Zr2CoPTe (space group P63/mmc) by r2SCAN => NN Co–P separation 2.19 Å, NN Zr–Co separation 2.75 Å, NN Zr–Te separation 3.03 Å
La3InSn4 (space group Fmm2) by r2SCAN => NN In–Sn separation 2.98 Å, first-neighbor distance r(Sn–Sn) 3.00 Å, NN La–Sn separation 3.09 Å
V6FeGa (space group Amm2) by r2SCAN => first-neighbor distance r(V–V) 2.53 Å, NN V–Fe separation 2.56 Å, NN V–Ga separation 2.56 Å
Ba3CrN4 (space group Pnma) by r2SCAN => NN Cr–N separation 1.73 Å, NN Ba–N separation 2.74 Å
BaGaSn3 (space group I4mm) by r2SCAN => NN Ga–Sn separation 2.75 Å, NN Ba–Ga separation 3.65 Å
Cs3MnBr5 (space group I4/mcm) by r²SCAN+U+rVV10 => NN Mn–Br separation 2.50 Å, NN Cs–Br separation 3.53 Å
MoAl3 (space group C2/m) by r2SCAN => NN Mo–Al separation 2.56 Å, first-neighbor distance r(Al–Al) 2.64 Å
ScHfTi2N4 (space group P2/m) by r2SCAN => NN Ti–N separation 2.15 Å, NN Hf–N separation 2.21 Å, NN Sc–N separation 2.22 Å